Computed values

| Crystal | Symmetry | System | Method | Result |
|---|---|---|---|---|
| Pb3CdSn2Te6 | Amm2 | - | r2SCAN meta-GGA | lowest zone-center optical phonon frequency (negative if imaginary) -47.53 cm^-1 |
| LaBi2O4Br | P4/mmm | +1.6% [100] uniaxial strain | r2SCAN+D3(BJ)-ATM | lowest zone-center optical phonon frequency (negative if imaginary) 51.53 cm^-1; orientationally averaged electronic relative permittivity εr,∞ 5.521; direction-averaged n(0) 2.350 |
| hafnium ditelluride | P6_3mc | +1% (0001) biaxial strain | rVV10 | lowest zone-center optical phonon frequency (negative if imaginary) 16.50 cm^-1 |
| seleninyl fluoride | Pca2_1 | - | rVV10 | lowest zone-center optical phonon frequency (negative if imaginary) 37.06 cm^-1 |